Computed values

isolated neutral Be–Pb atom pair, lowest electronic state found, head-on collision, vs. center-of-mass energy
functional: scalar-relativistic MP2
remark: not checked against measurements; lacks spin-orbit coupling, which matters here
distance of closest approach r0 at E = 1 eV: 1.816 Å
distance of closest approach r0 at E = 3 eV: 1.669 Å
distance of closest approach r0 at E = 10 eV: 1.426 Å
distance of closest approach r0 at E = 30 eV: 1.139 Å
distance of closest approach r0 at E = 100 eV: 0.851 Å

the aqueous half-reaction [Cu(C6H5O7)(H2O)3]⁻ + e⁻ ⇌ [Cu(C6H5O7)(H2O)]²⁻ + 2 H2O, ligand, in any protonation state: citrate
functional: r²SCAN-D4/SMD//B3LYP-D4 with 12 explicit outer waters
remark: the method's mean absolute error on like measurements is 0.30 V
E°_red (vs. SHE): -0.51 V

gaseous Mo(MeCp)⁺, cation of: (methylcyclopentadienyl)molybdenum
functional: ωB97M-V//ωB97X-D3(BJ)
multiplicity of the electronic ground state: 3

Ru (0001), bare, 3-hexyne adsorbed, supercell area of 1.01 nm²
functional: RPBE//r²SCAN+rVV10
remark: not checked against measurements
molecular adsorption energy (negative if bound): -1.53 eV

2H-MoTe2 (space group P63/mmc), P on Mo's site
functional: hybrid DFT (HSE06)
remark: this method missed its lab check on levels
emission linewidth at room temperature for hole capture by the -1 charge state: 0.17 eV

Si0.5Ge0.5(100)-(2×1), with one Cl on each dimer atom, reaction Cl* + Si2H6 → H* + SiH2(SiH3)Cl, 1.22 nm² cell, gas at 10 Pa
functional: transition-state theory on r²SCAN+rVV10
remark: this method missed its lab check on sticking probabilities; a lower path may exist; a lower, reacted state exists; one random arrangement of the alloy
Arrhenius activation energy for reaction from the adsorbed state (250 °C): 1.40 eV
log10 of the prefactor of the reaction from the adsorbed state in s⁻¹ at 250 °C: 11.1
log10 of the first-order rate constant for reaction of the adsorbed species, in s⁻¹, at 250 °C: -2.4
log kb (base 10, backward reaction, s⁻¹) at 250 °C: -0.6
base-10 logarithm of the reactive sticking coefficient, 250 °C: -15.9

Cu (111), bare, reaction Hf(NMe2)4 → Hf(NMe2)3* + NMe2* (Hf(NMe2)4 = tetrakis(dimethylamido)hafnium) at a full inhibitor layer of diethyl sulfide (bound by Et2S → C4H9S* + ½ H2; 2.7 per nm²), less one molecule per cell,, supercell area of 1.48 nm²
functional: r²SCAN+rVV10
remark: not checked against measurements; an unconfirmed saddle; the inhibitors move aside, over an unknown barrier
energy of the transition state with respect to the separated reactants: -0.32 eV
activation barrier relative to the adsorbed state: 0.72 eV

ionizing collision of an electron with a free InCl3 molecule producing InCl2 + Cl⁺ + 2e
functional: CCSD(T)//ωB97X-D3(BJ)
remark: not checked against measurements
thermodynamic threshold energy at 0 K: 16.58 eV